Simulation summary

| compound | symmetry | theory | N(E) within ~0.2 eV of EF [states/eV per atom] |
|---|---|---|---|
| TaWRh₃Cu | R3m | PBE | 1.053 |
| Ca2TiReO6 | Fm-3m | PBEsol | 0.404 |